Computed values

bare (110)-oriented tungsten surface, N atom (bonded to C and N, and to 2 W of the surface) of intact adsorbed benzotriazole, adsorbate coverage of 0.88 per nm² | r²SCAN+rVV10 | bond length N-C: 1.41 Å | bond length N-N: 1.43 Å | shortest bond length N-W (to the surface): 2.20 Å | longest bond length N-W (to the surface): 2.28 Å | height above the adsorbate-free surface's top heavy atom: 1.7 Å
bare β-Ga2O3(010), N atom (in C2H6N; bonded to 2 C, and to 2 Ga of the surface) of reacted SiMe2(NMe2)2 (split into C4H12NSi (on Ga and O) and C2H6N (on Ga)), coverage 0.73 per nm² | r²SCAN+rVV10 (remark: the surface is metastable, as it has a lower form; other products may be lower) | bond length N-C: 1.49 Å | shortest bond length N-Ga (to the surface): 2.01 Å | longest bond length N-Ga (to the surface): 2.05 Å | height above the adsorbate-free surface's top heavy atom: 1.3 Å
α-cristobalite SiO2(101) with 2.4 OSiMe3 and 2.4 OH per nm², N atom (in a molecule with no bond to the surface; bonded to 2 C and Zr; one of 4 alike) of intact adsorbed Zr(NMe2)4, coverage 0.61 per nm² | r²SCAN+rVV10 (remark: one of several forms of this termination) | bond length N-C: 1.45 Å | bond length N-Zr: 2.07 Å | height above the adsorbate-free surface's top heavy atom: 2.3 Å